Calculated properties

When a 6-atom Mg cluster on bare β-Si3N4(0001) (prior to any reaction with the substrate) is calculated with r2SCAN+rVV10 (remark: this method missed its lab check; an atom lies within the surface; the surface is metastable, as it has a lower form; the flat form isn't level), the energy of the heaped or upright form relative to the flat-lying form is 0.90 eV.
When a 4-atom Nb cluster on θ-TaN(0001) with a full layer of NH in the sites of the next N (prior to any reaction with the substrate) is calculated with r2SCAN+rVV10 (remark: this method missed its lab check; a larger cell may hold a lower, longer shape; rests on an intact structure that is metastable against reacting with the surface; the program warned about an electronic state; the slab's magnetism may be an artefact; an idealized termination), the energy of the heaped or upright form relative to the flat-lying form is -3.22 eV.